First-principles data

- Ag2GeSeS2(010) surface (Cmc2_1), outermost layer Ag2Se, subsurface Ge, from the bulk band edges: HSE06 electron affinity (EA) 4.70 eV
- bismuth indate (BiInO3) (Pnma), (001) slab, outermost layer 2 O, subsurface O, from the bulk band edges: HSE06 electron affinity (EA) 2.51 eV